Computed values

Zn0.364Cd0.636S in No. 216, random alloy | r2SCAN | average volume per atom: 23.1 Å³ per atom